Simulation summary

r²SCAN gives NbRbB2O6 (space group Cc) a high-frequency dielectric constant of 3.17, a lowest zone-center optical phonon frequency of 42 cm^-1 and a frequency of the highest optical mode at the Γ point (LO–TO splitting included) of 1512 cm^-1.
time-dependent r2SCAN gives ReWC (space group P3m1) an energy of the dominant peak in the electron energy-loss spectrum from time-dependent DFT of 27.8 eV.
HSE06 gives GaPN2 (space group Pc) a volume per atom of 12.5 Å3/atom.
r²SCAN gives Co2SrGe2 (space group I4/mmm) a ΔE_f of -0.36 eV/atom.